Calculated properties

Compound  Symmetry  Case  Theory  Remark  Result
Sr2CdWO6  P21/c  (010) surface  r2SCAN  -  ionization potential (IP) 6.2 eV
La3Ge7 (lanthanum germanide)  Cmmm  -  r2SCAN  -  calculated band gap 0.0 eV
Ba-Ga compound BaGa  R-3m  -  PBEsol  -  line resistivity at 8 nm linewidth and 300 K (square cross-section) 110.0 μΩ·cm
PtVO4 (platinum vanadium oxide)  Cmmm  temperature: 300  r²SCAN+U  -  r2SCAN+U BTE 4ph share of heat-carrying phonon scattering at T = 300 K 4.2 %; MFP above which phonons contribute half of κL at 300 K from the Boltzmann transport equation with r²SCAN+U 88.9 nm
Mn2InCr3Se8  R-3m  -  PBEsol  -  D_calc 5.65 g cm⁻³; decomposition energy (negative if stable) 59 meV per atom
Ca2CeO4 (calcium cerium oxide)  Pbam  -  r2SCAN  -  ΔEf -3.4 eV per atom
Ta2Fe3Ga  P63/mmc  -  r²SCAN+DMFT at 600 K with a fixed double counting  -  relative change in ρ at one-tenth of the assumed scattering rate 19 %; κe(600 K) from paramagnetic DMFT 14.1 W/mK
Mg-Zr compound MgZr2  R-3m  -  Meep, on r²SCAN  -  WGP extinction ratio at 365 nm 28.7 dB; wire-grid transmittance T at λ = 365 nm 70 %
PbPd3O6 (lead palladium oxide)  Cmmm  -  r2SCAN  the magnetic order is undecided  largest local moment 0.08 Bohr magnetons; magnetic polarization J 0.05 T; magnitude of the spin polarization at the Fermi level 16 %; energy of the lowest non-ferromagnetic order relative to the ferromagnetic state 2 meV per magnetic atom
B2 NiGa  Pm-3m  -  r2SCAN  -  bulk modulus 178 GPa
wurtzite-stannite Cu2ZnGeS4  Pmn21  -  r²SCAN+rVV10  -  volume 18 Å^3/atom
CuInW2O8 (copper indium tungsten oxide)  C2/c  -  DD-r²SCANH with spin-orbit coupling  -  calculated band gap 1.6 eV
Ag2CO3  P21/m  -  full matrix elements in PBEsol, on HSE06's bands  not converged  mobility of holes computed using the full matrix elements 8 cm²/Vs
Ag2CuFeO4 (silver copper iron oxide)  P2/m  temperature: 300, grain: 1  r²SCAN+U  without scattering by spins  lattice thermal conductivity along the most conductive direction at 300 K (BTE, r2SCAN+U) 30.54 W/mK; r2SCAN+U BTE mean phonon thermal conductivity at 300 K neglecting phonon-isotope scattering 22.02 W/mK; r2SCAN+U phonon thermal conductivity in the a direction at 300 K from Boltzmann transport theory 17.12 W/mK; lattice thermal conductivity along the b axis at 300 K (BTE, r2SCAN+U) 17.63 W/mK; r²SCAN+U Boltzmann transport lattice thermal conductivity κ_lat along [001] at 300 K 29.45 W/mK
SrO3 (strontium oxide)  Aea2  -  r²SCANh  -  static dielectric constant ε0 9
La2In3Ge3 (lanthanum indium germanide)  Cm  spin-paired calculation  r2SCAN  -  calculated band gap 0.0 eV